Within r2SCANh, LiPN2 (I-42d) is found to have a clamped-ion dielectric permittivity ε(∞) of 3.89, a lowest optical phonon frequency at Γ of 320 cm⁻¹ and a highest phonon frequency at Γ with the non-analytical term correction of 1202 cm⁻¹.
The (101) facet of Nb5Si3 (I4/mcm, No. 140) was studied in DFT-r2SCAN, where its surface energy per unit area equals 2.67 J/m2.
Within DFT-r2SCAN, the (11-20) facet of Mn6Rh6Ga3Ge (R-3m, No. 166) is found to have a surface energy per unit area of 1.68 J/m2.
ZrGeSi (P-6m2, No. 187) was studied in DFT-r2SCAN, where its root-mean-square band velocity at E_F equals 7.99 10⁵ m/s, its a-axis plasma frequency equals 6.99 eV, its plasma energy along the b direction equals 6.99 eV and its c-axis plasma energy ħω_p equals 6.82 eV.
Within DFT-r2SCAN, Nb2CH (P3m1) is found to have a formation energy of -0.56 eV/atom.
Within DFT-PBEsol, Li6Sr5 (Cmmm) is found to have a density ρ of 2.00 g/cc, a signed distance to the hull of all other phases (positive above) of 42 meV atom⁻¹ and a N(E_F) of 0.74 per eV per atom.
Within DFT-r2SCAN, Ca4RhIn (P-1) (no spin) is found to have a shear modulus G of 9.7 GPa and a modulus of elasticity in tension of 26.4 GPa.
The (100) facet of H-type La2Si2O7 was studied in DFT-r2SCAN (remark: perhaps lowered by a distortion), where its surface energy per unit area equals 0.84 J/m2.
Al8SbAs7 (F-43m, No. 216) (temperature: 600, carriers: electrons, doping: 19) was studied in r2SCAN's bands with HSE06's correction to the gap (with spin-orbit coupling), where its bandgap calculated with spin–orbit coupling (SOC) equals 1.53 eV.
Within DFT-r2SCAN, D019 MoIr3 is found to have a root-mean-square band velocity at E_F of 5.51 10⁵ m/s, an a-axis plasma frequency of 5.50 eV, a plasma energy along the b direction of 5.50 eV and a c-axis plasma energy ħω_p of 5.82 eV.
Within r2SCAN+rVV10, In3AlP4 (I-42m, No. 121) (temperature: 300) is found to have a r2SCAN Boltzmann-transport lattice thermal conductivity κ_l along the best-conducting direction at 300 K of 36.20 W m⁻¹ K⁻¹, a mean κ_lat at 300 K with no phonon–isotope scattering (r2SCAN phonon BTE) of 35.36 W m⁻¹ K⁻¹, a r2SCAN BTE 4ph share of heat-carrying phonon scattering at T = 300 K of 17.9 %, a phonon MFP at 50% of cumulative κ_L at 300 K from the Boltzmann transport equation with r2SCAN of 562.3 nm, a lattice thermal conductivity κ_a at 300 K from r2SCAN BTE calculations of 36.20 W m⁻¹ K⁻¹ and a b-axis lattice thermal conductivity at 300 K from the Boltzmann transport equation with r2SCAN of 36.20 W m⁻¹ K⁻¹.
Within r2SCAN+U+rVV10, PbCu2O2 (C2/c, No. 15) is found to have a formation energy of -0.86 eV/atom.